First-principles data

When Y3Mg3PtZn2 (space group P-62m) is calculated with r2SCAN, the incompressibility is 66 GPa.
When Na3Zn4F12 (space group Im-3, No. 204) is calculated with r2SCAN, the μ_0M_s is 0.045 T and the spin polarization P at the Fermi energy is -38 %.